AgH2F3 (C2/c)
functional: DFT (r2SCAN)
average Bader volume per Ag atom: 18.0 Å3
average Bader volume per H atom: 0.9 Å3
average Bader volume per F atom: 13.8 Å3

Sr2PbV2O8 (R3m)
functional: DFT (r2SCAN)
average Bader volume per Sr atom: 16.7 Å3
average Bader volume per Pb atom: 19.5 Å3
average Bader volume per V atom: 7.3 Å3
average Bader volume per O atom: 14.7 Å3